formula, system, functional, remark, share of the CBM partial charge density in layer 1 from the bottom [%], share of the CBM partial charge density in layer 2 from the bottom [%], share of the CBM partial charge density in layer 3 from the bottom [%], share of the CBM partial charge density in layer 4 from the bottom [%]
"WS2 (4 layers, stacked AbA BcB AbA BaB)", "sites lettered from the bottom, anions in capitals", rev-vdW-DF2 with spin-orbit coupling, not checked against measurements, 17, 29, 45, 10
multilayer MoS2 (N = 4) with an AbA–CaC–AcA–CbC stacking arrangement, "sites lettered from the bottom, anions in capitals", rev-vdW-DF2 with spin-orbit coupling, not checked against measurements, 10, 40, 40, 10
multilayer WSe2 (N = 4) with an AbA–CaC–AcA–CbC stacking arrangement, "sites lettered from the bottom, anions in capitals", r2SCAN+rVV10, not checked against measurements, 10, 40, 40, 10